Calculated properties

r2SCAN predicts that Zn2Ni3La2 (#12) has an average Bader volume of La of 22.0 Å³, an average Bader volume of Ni of 17.0 Å³ and an average Bader volume of Zn of 16.3 Å³.